* beta-silicon nitride, vacancy–titanium defect pair (V(N)–Ti(Si)), charge -3, spin 1, on the N site with 3 Si at a mean 1.74 Å, about Cs symmetry, nucleus: Si with 4 N at 1.67 to 1.74 Å, 4.96 Å from the atom with the most spin, mean of 2 alike: r2SCAN on HSE06 geometries (remark: the ground state is unsure; the isotropic part lacks core polarization) isotropic ²⁹Si hyperfine coupling a -10.8 MHz, axial ²⁹Si hyperfine coupling b (A∥ = a + 2b) -0.62 MHz
* diamond cubic silicon (Fd-3m), substitutional platinum (Pt(Si)), charge -1, spin 1/2, about C1 symmetry, nucleus: Si with 4 Si at 2.35 to 2.36 Å, 5.97 Å from the atom with the most spin, mean of 2 alike: hybrid DFT (HSE06) (remark: not the lowest state that a search found; the ground state is unsure; the isotropic part lacks core polarization) isotropic ²⁹Si hyperfine coupling a -31.1 MHz, axial ²⁹Si hyperfine coupling b (A∥ = a + 2b) -4.01 MHz
* 4H-silicon carbide, vacancy–nitrogen defect pair (V(Si)–N(C)), 4H polytype, charge 0, spin 3/2, on the hexagonal site of C and the quasi-cubic site of Si, about Cs symmetry, nucleus: Si with 4 C at 1.84 to 1.89 Å, 1.84 Å from the atom with the most spin, mean of 3 alike: hybrid DFT (HSE06) (remark: a state with opposed spins is lower; not HSE06's ground state; the isotropic part lacks core polarization) isotropic ²⁹Si hyperfine coupling a 10.9 MHz, axial ²⁹Si hyperfine coupling b (A∥ = a + 2b) 0.14 MHz
* alpha-quartz SiO2 (P3221), C on O's site next to P on Si's site, charge +1, spin 1, about C1 symmetry, nucleus: Si with 3 O at 1.60 to 1.61 Å and 1 C at 1.82 Å, 1.82 Å from the atom with the most spin: DD-PBE0 on HSE06 geometries (remark: the isotropic part lacks core polarization) isotropic ²⁹Si hyperfine coupling a 33.4 MHz, axial ²⁹Si hyperfine coupling b (A∥ = a + 2b) 1.47 MHz